First-principles data

gas-phase ligand exchange Ni(CH2CHCH2)Cp + AlH3 → NiH(CH2CHCH2) + AlH2Cp; ωB97X-D3(BJ); r(Ni–C) of the reacting bond in the first reactant 2.08 angstrom; Mayer bond order of the reacting Ni-C bond in the first reactant 1.74; Ni partial charge in the first reactant (Hirshfeld scheme) 0.10 e; Al–H interatomic distance for the bond undergoing reaction in the second reactant 1.59 angstrom; second-reactant Mayer bond order for the Al–H bond that undergoes reaction 0.95; Hirshfeld charge on Al in the second reactant 0.49 e
gaseous Ni(CO)4; PBE0-D3(BJ); interatomic distance between the central nickel atom and the carbon atom of the ligand 1.805 angstrom; IAO partial charge of the central Ni atom 0.69 e; net Bader charge on the Ni center 0.49 e
gaseous Ni(CO)3(PMe3); PBE0-D3(BJ); interatomic distance between the central nickel atom and the carbon atom of the ligand 1.780 angstrom; interatomic distance between the central nickel atom and the phosphorus atom of the ligand 2.198 angstrom; IAO partial charge of the central Ni atom 0.60 e; net Bader charge on the Ni center 0.35 e
transition state of the gas-phase ligand exchange Ni(CH2CHCH2)Cp + Al(CH3)2Cl → NiCpCl + Al(CH2CHCH2)(CH3)2, singlet PES, step 1/2; ωB97X-D3(BJ) (remark: spin-contaminated); d(Ni–C) for the bond broken by the reaction 2.00 angstrom; MBO(Ni–C) for the bond broken during the reaction 1.51; d(Al–Cl) for the bond broken by the reaction 2.21 angstrom; MBO(Al–Cl) for the bond broken during the reaction 0.81; d(Ni–Cl) for the bond formed by the reaction 2.65 angstrom; MBO(Ni–Cl) for the bond formed during the reaction 0.28
transition state of the gas-phase ligand exchange Ni(CH2CHCH2)Cp + AlH3 → NiHCp + AlH2(CH2CHCH2), singlet PES, step 1/2; ωB97X-D3(BJ) (remark: spin-contaminated); d(Ni–C) for the bond broken by the reaction 1.97 angstrom; MBO(Ni–C) for the bond broken during the reaction 1.71; d(Al–H) for the bond broken by the reaction 1.62 angstrom; MBO(Al–H) for the bond broken during the reaction 0.81; d(Ni–H) for the bond formed by the reaction 2.21 angstrom; MBO(Ni–H) for the bond formed during the reaction 0.14
product complex of the gas-phase protolysis Ni(CH2CHCH2)Cp + HI → NiCpI + CH3CHCH2, multiplicity: singlet; ωB97X-D3(BJ); d(Ni–C) for the bond broken by the reaction 2.03 angstrom; MBO(Ni–C) for the bond broken during the reaction 1.21; d(H–I) for the bond broken by the reaction 4.79 angstrom; MBO(H–I) for the bond broken during the reaction 0.00; d(Ni–I) for the bond formed by the reaction 2.48 angstrom; MBO(Ni–I) for the bond formed during the reaction 0.92
product complex for the gas-phase protonolysis reaction Ni(CH2CHCH2)2 + HCl → Ni(CH2CHCH2)Cl + CH3CHCH2, multiplicity: singlet; ωB97X-D3(BJ); d(Ni–C) for the bond broken by the reaction 2.11 angstrom; MBO(Ni–C) for the bond broken during the reaction 0.90; d(H–Cl) for the bond broken by the reaction 3.56 angstrom; MBO(H–Cl) for the bond broken during the reaction 0.00; d(Ni–Cl) for the bond formed by the reaction 2.17 angstrom; MBO(Ni–Cl) for the bond formed during the reaction 0.81
reactant complex of the gas-phase ligand exchange Ni(CH2CHCH2)Cp + AlH3 → NiH(CH2CHCH2) + AlH2Cp, multiplicity: singlet; ωB97X-D3(BJ); d(Ni–C) for the bond broken by the reaction 2.09 angstrom; MBO(Ni–C) for the bond broken during the reaction 1.84; d(Al–H) for the bond broken by the reaction 1.60 angstrom; MBO(Al–H) for the bond broken during the reaction 0.93; d(Ni–H) for the bond formed by the reaction 3.19 angstrom; MBO(Ni–H) for the bond formed during the reaction 0.00